First-principles data

Compound, Theory, Hirshfeld charge of the platinum atom in the product [e]
the gas-phase oxidative addition Pt(CH3)2 + HF → PtH(CH3)2F, ωB97X-D3(BJ), 0.47